First-principles data

| Formula | Space group | Method | Orbital moment per Co atom (M ∥ c) [μ_B] | Orbital moment per Pt atom (M ∥ c) [μ_B] | Co orbital magnetic moment (spin quantization axis along a) [μ_B] |
|---|---|---|---|---|---|
| cubic TiCoPtZn | F-43m, no. 216 | r2SCAN+SOC | 0.038 | 0.027 | 0.040 |